## GeO$_{6}$Si$_{2}$ (C222), (010) plane strained biaxially by +1.6%
PBEsol results
remark: doubtful
hole mass (harmonic mean over directions): 2.842 m_e

## BaHfO$_{6}$SrZr (Pmmm)
PBEsol results
remark: doubtful
hole mass (harmonic mean over directions): 1.196 m_e

## GeSeSnTe (Pm), sheared by +5.4% between the [100] and [010] axes
r2SCAN+rVV10 results
hole mass (harmonic mean over directions): 0.415 m_e
energy relative to the unstrained cell: 8.958 meV/atom
shear stress: 1.888 GPa

## S$_{3}$Sb$_{4}$Se$_{3}$ (Pmc2$_{1}$), uniaxially strained by +1.2% along [001]
PBEsol+D3 results
hole mass (harmonic mean over directions): 0.557 m_e

## BST 50/50 (BaSrTi$_{2}$O$_{6}$) (Amm2), (010) plane strained biaxially by +1%
rev-vdW-DF2 results
hole mass (harmonic mean over directions): 1.158 m_e

## NbO$_{10}$Ta$_{3}$ (Cm), (100) plane strained biaxially by -0.75%
PBEsol results
remark: doubtful
hole mass (harmonic mean over directions): 2.011 m_e

## Al$_{2}$AsP (P3m1), -4.5% biaxial (11-20) strain at constant perpendicular cell length
PBEsol results
hole mass (harmonic mean over directions): 0.404 m_e
energy relative to the unstrained cell: 56.16 meV/atom
mean in-plane stress, positive in tension: -9.841 GPa

## BaO$_{6}$SrZr$_{2}$ (Fm-3m)
PBEsol results
remark: doubtful
hole mass (harmonic mean over directions): 1.224 m_e